formula & symmetry & functional & remark & energy of mixing from WMoS2Se2 and WMoTe2Se2 in the Pm structure [meV/atom] \\
\hline
monoclinic Mo2W2TeS3Se4 & Pm & revTPSS & doubtful: it includes the strain energy of another functional's geometry & 9.355 \\